{"compound": "monoclinic Nb2ZrCN2", "space_group": "C2/m, No. 12", "system": "Ti(Zr) center, 1-in-5 replacement", "method": "r²SCAN", "lattice parameter a [Å]": 5.499, "unit-cell edge length b [Å]": 9.478, "unit cell dimension c [Å]": 3.182, "average distance from the dopant site to its 6 nearest neighbors [Å]": 2.198, "ΔV_atom/V_atom [%]": -1.472}
{"compound": "monoclinic ordered ZnIn0.5Ga1.5Te4", "space_group": "C2, No. 5", "method": "PET-MAD-S 1.6 (machine-learned potential)", "ΔHf [eV atom⁻¹]": -0.50}
{"compound": "MgO", "space_group": "Fm-3m", "system": "neutral Mg vacancy, 32-atom cell, O-rich", "method": "MACE-MPA-0+D3(BJ) (machine-learned potential)", "defect formation energy [eV]": 1.70}
{"compound": "C15 Ir2Sc", "method": "PBE", "N(E) within ~0.4 eV of EF [states/eV per atom]": 0.794}
{"compound": "YBi3O4Cl4", "system": "sheet", "method": "PBEsol", "ΔHf [eV atom⁻¹]": -1.78}
{"compound": "InSb", "system": "(110) film, about 9 Å thick, with N for the outermost Sb", "method": "PBEsol", "⟨dNN⟩ [Å]": 2.369, "thickness between the outermost atoms [Å]": 5.327, "distance from a substituted site to the nearest host atom in the film [Å]": 2.121}
{"compound": "rhombohedral SnInCo3S2", "space_group": "R-3m, No. 166", "system": "Sb(Sn) center, 1-in-4 replacement", "method": "PBE", "maximum local spin moment [μB]": 0.094}
{"compound": "(010) orthorhombic SnGe2C3 surface", "space_group": "Imm2, No. 44", "system": "15.0-Å-thick slab passivated with hydrogen", "method": "PBE", "ionisation energy [eV]": 4.24}
{"compound": "Ni3Pt2Co", "system": "(100) slab, slab thickness of about 13 Å, indexed in the ordered cell, Pt atoms nearest the surface replaced with Pd", "method": "PBE+rVV10L", "N(E) within ~0.2 eV of EF [states/eV per atom]": 1.399, "electron spin polarization in an energy window around EF [%]": -73.16, "maximum local spin moment [μB]": 1.951}
{"compound": "monoclinic ordered CsPbBr2.75Cl0.25", "space_group": "Pm, No. 6", "method": "PBEsol", "electron effective mass m* [m₀]": 0.67}
{"compound": "(010) orthorhombic Pd2Ag3LiH4 surface", "space_group": "Amm2, No. 38", "system": "d_slab = 4.6 Å", "method": "PBEsol", "γ_surf [J m-2]": 0.83}
{"compound": "Rb2PdC2", "space_group": "P-3m1", "system": "(11-20) surface, 10.7 Å film", "method": "PBEsol", "γ_surf [J m-2]": 0.31}
{"compound": "monoclinic ZrCdY2O6", "space_group": "P21/c, No. 14", "method": "PBE", "minimum interatomic distance [Å]": 2.101}
{"compound": "rhombohedral GeCrTe3", "space_group": "R-3, No. 148", "system": "two-dimensional (2D) nanosheet, 2 layers thick", "method": "HSE06", "calculated electronic band gap [eV]": 0.93, "lab value": "bulk GeCrTe3 (R-3): band gap 0.6 eV (indirect, approximate)"}
{"compound": "rhombohedral CoFeSi4", "space_group": "R-3m, No. 166", "method": "PBEsol", "N(E) within ~0.2 eV of EF [states/eV per atom]": 0.582}
{"compound": "(100) monoclinic Te5Se surface", "space_group": "C2, No. 5", "system": "d_slab = 17.6 Å", "method": "HSE06", "calculated Eg^dir [eV]": 1.022}
{"compound": "Al5P4As", "space_group": "R3m", "method": "PBE", "bulk elastic modulus [GPa]": 79}
{"compound": "monoclinic ordered In0.4Ga0.6P", "space_group": "Cm, No. 8", "system": "Pb(Ga) center (site 3 of 3), dopant: Pb, 11.1%", "method": "PBE", "remark": "doubtful", "cell spin magnetic moment [μB]": 0.228, "maximum local spin moment [μB]": 0.024}
{"compound": "(10-10) rhombohedral cobalt aluminide surface", "space_group": "R-3m, No. 166", "system": "d_slab = 5.4 Å", "method": "revPBE", "work function Φ [eV]": 3.93}
{"compound": "tetragonal SnCsICl2", "space_group": "P4/mmm, No. 123", "method": "r²SCAN", "cell volume per atom [A^3/atom]": 39.3}
{"compound": "Al6AsP5", "space_group": "Cm", "method": "GFN1-xTB (tight binding)", "maximum zone-centre vibrational frequency of the computational cell [1/cm]": 393.6, "energy relative to the composition-weighted average of AlP and AlAs in their F-43m forms [meV/atom]": -16.87}
{"compound": "rhombohedral Bi3SbTe6", "space_group": "R3m, No. 160", "method": "r2SCAN+D3(BJ)", "lattice parameter a [Å]": 4.366, "unit cell dimension c [Å]": 62.46}
{"compound": "orthorhombic GeSc2Se2S2", "space_group": "Imm2, No. 44", "method": "PBE", "electron effective mass m* [m₀]": 0.48}
{"compound": "(100) orthorhombic ordered Mg0.2Cd0.2Zn0.6Se surface", "space_group": "Imm2, No. 44", "system": "d_slab = 8.2 Å", "method": "BLYP", "electron affinity χ [eV]": 3.44}